DFT results

formula & system & functional & Bader partial charge q on one gallium atom lying 2.8 Å from the defect center [e] & Bader partial charge q on one oxygen atom lying 3.3 Å from the defect center [e] & q$_{Bader}$(O) averaged over 2 atoms 3.4 Å from the defect center [e] & Bader partial charge q on one oxygen atom lying 3.5 Å from the defect center [e] & Bader partial charge q on one oxygen atom lying 3.7 Å from the defect center [e] & Bader partial charge q on one gallium atom lying 4.0 Å from the defect center [e] \\
\hline
beta-Ga$_{2}$O$_{3}$ & Zn–Zr defect pair ($\mathrm{Zn_{Ga}}$–$\mathrm{Zr_{Ga}}$), net charge 0, at the Ga lattice position having 6 O atoms 1.94 to 2.07 Å away & r2SCAN & 2.00 & -1.29 & -1.31 & -1.34 & -1.30 & 2.00 \\